Computed values

DFT (r2SCAN) run on ordered Hf₀.₅Zr₀.₅O₂ [Pc], Sr_Hf center, polar o-phase, (001) planes stacked Hf/Zr/Hf/Zr, q = 0 (remark: such values missed their lab check, which had only other elements; the frozen core may make Hf's shifts 10 to 20% too large) finished: initial-state chemical shift of the hafnium 4f binding energy for one atom 3.6 Å from the centre of the defect, referenced to the perfect lattice = -0.12 eV, initial-state chemical shift of the hafnium 4f binding energy for one atom 3.7 Å from the centre of the defect, referenced to the perfect lattice = 0.14 eV
DFT (r2SCAN) run on hafnon (HfSiO₄), Si_Hf–F_O complex, q = +1 (remark: such values missed their lab check, which had only other elements) finished: initial-state chemical shift of the hafnium 4f binding energy for one atom 2.9 Å from the centre of the defect, referenced to the perfect lattice = 0.64 eV
DFT (r2SCAN) run on baddeleyite-type HfO₂, Cuᵢ–Sc_Hf complex, q = -2 (remark: such values missed their lab check, which had only other elements) finished: initial-state chemical shift of the hafnium 4f binding energy for one atom 3.1 Å from the centre of the defect, referenced to the perfect lattice = -0.78 eV, initial-state chemical shift of the hafnium 4f binding energy for one atom 3.3 Å from the centre of the defect, referenced to the perfect lattice = -0.30 eV, initial-state chemical shift of the hafnium 4f binding energy for one atom 3.6 Å from the centre of the defect, referenced to the perfect lattice = -0.85 eV, initial-state chemical shift of the hafnium 4f binding energy for one atom 4.0 Å from the centre of the defect, referenced to the perfect lattice = -0.59 eV, initial-state chemical shift of the hafnium 4f binding energy for one atom 5.6 Å from the centre of the defect, referenced to the perfect lattice = -0.59 eV, initial-state chemical shift of the hafnium 4f binding energy for one atom 5.9 Å from the centre of the defect, referenced to the perfect lattice = -0.57 eV